Calculated properties

According to DFT-PBE, a neutral antimony vacancy (next to 3 Se and 3 Te) in a sheet of Sb<sub>2</sub>Se<sub>2</sub>Te (35-atom cell, from the pure elements) (remark: doubtful: it includes the strain energy of another functional's geometry) has a formation energy E<sub>f</sub> of 1.80 eV.
According to DFT-PBEsol, Al<sub>2</sub>AsP (R3m) has a lowest zone-centre optic mode frequency (negative when imaginary) of 85.09 1/cm, an average high-frequency dielectric constant of 8.911, a direction-averaged n(0) of 2.985 and a refractive index difference n<sub>e</sub> − n<sub>o</sub> of 0.000.
At the DFT-PBEsol level, ScAlP2 (P3m1) shows a calculated max. energy gap near E<sub>F</sub> of 1.567 eV and a calculated E<sub>gap</sub> (HOMO-LUMO) of 1.567 eV.
According to DFT-PBE, a molybdenum substitutional on titanium in Al<sub>2</sub>Ti (Cmmm) (1 in 12) has a density of states N(E) averaged over approximately E<sub>F</sub> ± 0.4 eV of 0.495 states/eV per atom.